{"compound": "orthorhombic MnGeN2", "system": "Ni interstitial (Ni(i))", "method": "DFT (r2SCAN)", "lattice volume expansion due to a single nickel interstitial [Å³]": 11.6, "change in the cell's net magnetic moment due to a single nickel interstitial [μ_B]": 0.00}
{"compound": "intermetallic Mg2Pt3In(151)", "space_group": "Cmmm, no. 65", "method": "DFT (r2SCAN)", "work function Φ [eV]": 4.31}